dissociation of adsorbed CN into adsorbed C and N atoms on the Al/Ru-terminated RuAl(110) surface by rev-vdW-DF2 (remark: this method missed its lab check; the surface itself rearranges) → energy barrier for the surface reaction from the adsorbed initial state 1.41 eV
Al7BN8 (Cm), C on B's site, an ordered alloy, with the pure elements as reservoirs by hybrid DFT (HSE06) (remark: not checked against measurements) → E_form at the VBM (q = -2) 12.81 eV